Computed values

(001)-oriented Ba1 O4 S1 surface [I$\bar{4}$]; r²SCAN; specific surface energy: 0.47 J m-2
Ta12W12Os5Au3 [Im-3], (301) surface; r²SCAN; specific surface energy: 3.07 J m-2
(11$\bar{2}$0)-oriented Mn3 Nb3 Si2 Zn1 surface [P$\bar{6}$2c]; r²SCAN; specific surface energy: 2.37 J m-2
Ti6Fe24AlSi17 [Immm], (011) surface, no spin; r²SCAN; specific surface energy: 2.89 J m-2
Sr4MgPdSi2 [I4/mcm], (110) surface; r²SCAN; specific surface energy: 0.73 J m-2
LaMoN3 [Ama2], (111) surface; r²SCAN; specific surface energy: 0.86 J m-2
(001)-oriented Bi1 In2 Sb1 surface [P2/m]; r2SCAN+rVV10; specific surface energy: 0.35 J m-2
(01$\bar{1}$1)-oriented La2 Mo1 O6 surface [P$\bar{3}$c1]; r²SCAN; specific surface energy: 0.70 J m-2
TaMnAl [Cmcm], (101) surface; r²SCAN; specific surface energy: 2.38 J m-2
(100)-oriented Au1 In1 Se2 surface [P4$_2$/m]; r²SCAN; specific surface energy: 0.18 J m-2
(13$\bar{4}$4)-oriented C3 Cl2 O6 surface [R$\bar{3}$c]; r²SCAN; specific surface energy: 0.01 J m-2
Sm16AsS15 [P4/mmm], (001) surface; r²SCAN; specific surface energy: 0.70 J m-2